We ran DFT (r2SCAN) on PdAu4Be5 [P4/mmm, #123] and found that its formation energy from the elements is -0.2 eV per atom.
When CuNb2O6 [I222, #23] is calculated with r²SCAN+U, the formation energy from the elements is -2.5 eV per atom.